First-principles data

PbSnS2, sheet, +0.75% biaxial strain in its plane / RPBE (remark: doubtful) / EA 3.31 eV
BiSbSeTe$_{2}$, 2D sheet, uniaxially strained in-plane by +3.2%, normal to a shortest lattice vector / DFT-r2SCAN (remark: doubtful) / EA 4.78 eV
AgBP$_{2}$S$_{6}$, 2D sheet / PBEsol+D3 (remark: doubtful: it relaxed to a cell whose proportions differ from the given one's by over 8%) / EA 4.24 eV
CrI$_{3}$ (chromic iodide), 2D sheet / RPBE / EA 4.50 eV